Simulation summary

formula; system; functional; remark; result
H/Ge(111) at a coverage of one H on every top-layer Ge atom; "etch step Cl2(g) → Cl (on a further Ge) + Cl (on a further Ge), with the surface's Ge-Ge and Ge-Ge parted, and Ge-H formed (the first reaction of Cl2 near the Ge-Ge back bond of (*Ge)2GeCl2; once the site has reacted with 1 HCl), 1.25 nm² cell"; r²SCAN+rVV10; -; "change in the slab's outward dipole per simulation cell on going from the unreacted surface to the saddle point -0.64 e Å; partial atomic charge (Hirshfeld) of the reacting Ge in the transition structure 0.03 e; Δμ⊥ per cell (initial surface → adsorbed products, outward positive) -0.23 e Å"
H-terminated diamond(111) with a single H on every uppermost C atom; etch step (*C)3CH + CH3(g) → (*C)3C• + CH4(g) (CH3• taking H), 0.88 nm² cell; r²SCAN+rVV10; -; "change in the slab's outward dipole per simulation cell on going from the unreacted surface to the saddle point -0.08 e Å; outward dipole difference per cell, μ_final − μ_initial, between the surfaces after and before the step, with any gaseous product desorbed -0.06 e Å"
β-Si3N4(0001) (F: 6.0 nm⁻², NH: 6.0 nm⁻²); "etch step (*N)2SiF2 + HF(g) + H2O(g) → (*N)SiF3 + *NH + H2O(g) (HF breaking the Si-N back bond, with H2O as the proton's relay; once the site has reacted with 1 HF; the site also has a dative bond to *NH2), 1.50 nm² cell"; r²SCAN+rVV10; other bonds change too; outward dipole difference per cell, μ_final − μ_initial, between the surfaces after and before the step, with any gaseous product desorbed 0.09 e Å
low-cristobalite SiO2(101) with 4.9 OCH3 per square nanometre; etch step (*O)3Si(OCH3) + HF(g) + NH3(g) → (*O)3SiF + CH3OH(g) + NH3(g) (HF replacing OCH3, with NH3 as the proton's relay), 1.63 nm² cell; r²SCAN+rVV10; -; outward dipole difference per cell, μ_final − μ_initial, between the surfaces after and before the step, with any gaseous product desorbed -0.15 e Å
pristine β-Ga2O3(010); "etch step *OH + *OH → *O + H2O(g) (H2O forming from OH and a neighbouring OH; once the site has reacted with 2 HCl), 1.37 nm² cell"; r²SCAN+rVV10; "the saddle covers only a later part of the step; the surface is metastable, as it has a lower form"; change in the slab's outward dipole per simulation cell on going from the unreacted surface to the saddle point 0.24 e Å
clean GaP(001)-2×4 mixed-dimer model; "reaction H2O(g) → OH* + H* (dissociative adsorption; OH goes to the Ga atom and H to the P atom) at the two atoms of one dimer (bare Ga and bare P), 2.36 nm² cell"; r²SCAN+rVV10; -; "μz(TS) − μz(initial surface) per cell with z pointing out of the surface 0.06 e Å; product-state change in the outward cell dipole, referenced to the surface before the step -0.16 e Å"
H/Si(110) at a coverage of one H on every top-layer Si atom; "etch step (*Si)SiF3 → *SiF + SiF2(g) (SiF2 leaving; once the site has reacted with 2 HF), 1.25 nm² cell"; r²SCAN+rVV10; may include the relief of strain in an etched pit; outward dipole difference per cell, μ_final − μ_initial, between the surfaces after and before the step, with any gaseous product desorbed 0.12 e Å
(2×1) Si0.5Ge0.5(100) with one chlorine atom chemisorbed on each atom of the surface dimers; "etch step (*Si)GeCl3 + *Si-Cl → *Si-*Si + GeCl4(g), where the two that stay were already bonded before the step (GeCl4 leaving, with a neighbour's Cl; once the site has reacted with 2 HCl), at the Ge that starts bonded to Cl at 2.15, Cl at 2.16, Cl at 2.16 and Si at 2.45 Å, whose 2.45 Å bond breaks, 1.22 nm² cell"; r²SCAN+rVV10; "includes the strain of a crowded layer; one random arrangement of the alloy; the saddle covers only part of the step"; "change in the slab's outward dipole per simulation cell on going from the unreacted surface to the saddle point 0.32 e Å; partial atomic charge (Hirshfeld) of the reacting Ge in the transition structure 0.38 e; partial atomic charge (Hirshfeld) of the reacting Cl in the transition structure 0.00 e"
otherwise clean AlAs(110); "reaction PH2* → PH* + H* (decomposition of an adsorbed fragment; the group's H moves to a surface Al atom that is two bonds from its site, and its P atom bonds to a surface As atom that is three or more bonds from its site) at two bonded surface atoms (Al-PH2 and As-H), 1.36 nm² cell"; r²SCAN+rVV10; -; product-state change in the outward cell dipole, referenced to the surface before the step 0.06 e Å
bare GaN(10-10); "reaction Si2Cl6 → SiCl3* + SiCl3* (dissociative adsorption; SiCl3 = trichlorosilyl), 0.99 nm² cell"; r²SCAN+rVV10; -; shift in the cell's dipole toward the vacuum after the step and purge of any gaseous product, referenced to the pre-step surface -0.07 e Å
amorphous Si2N2O with NH2, OH and NH surface densities of 1.7, 3.4 and 3.4 nm⁻², respectively; etch step (*N)(*O)2SiF + HCl(g) → (*N)(*O)SiClF + *OH (HCl breaking the Si-O back bond), at the Si that starts bonded to F at 1.59, O at 1.62, O at 1.62 and N at 1.70 Å, whose 1.62 Å bond breaks, 1.18 nm² cell; r²SCAN+rVV10; "its edge-sharing tetrahedra may be unusually reactive; one patch of a glass that a learned potential made; one site of one small amorphous model; the surface is metastable, as it has a lower form"; Δμ⊥ per cell (initial surface → adsorbed products, outward positive) 0.07 e Å